| Crystal | System | Functional | Remark | Result |
|---|---|---|---|---|
| CH$_3$CH$_2$I* → CH$_2$CH$_2$I* + H* on Rh(111) already carrying 5.0 × 10¹⁴ I adatoms/cm² | A = 1.01 nm² | optB88-vdW//rev-vdW-DF2 | the same calculation in rev-vdW-DF2 missed its lab check on clean surfaces' barriers | forward barrier E$_a$,fwd, referenced to the adsorbed reactant 1.22 eV; transition-state level on the energy profile, with the gas-phase reactant as zero 0.60 eV; transition-state destabilisation relative to the clean surface, both energies referenced to the gas (positive = less stable) 1.72 eV |
| reaction Ru(PhEt)(chd)* → Ru(cyclo[CH2CHCHCHCHCH])(PhEt)* + H* on Ru(10-15) precovered with 1.2 PhEt per nm² | 1.69 nm² cell, PhEt: ethylbenzene, chd: 1,3-cyclohexadiene | RPBE//rev-vdW-DF2 | an adsorbate's ring lies on the surface, and has nearly left its metal | forward barrier E$_a$,fwd, referenced to the adsorbed reactant 0.61 eV |